DFT results

According to r2SCAN meta-GGA, TaAl3 (space group I4/mmm) (D022 structure, under a constant hydrostatic pressure of 8 GPa, in tension along [100], other stresses relaxed, stress and strain counted from the hydrostatic state) (remark: past the first instability in r2SCAN) has a d(Ta–Al) of the most stretched bond at tensile strain ε = 17.5% of 3.119 angstrom.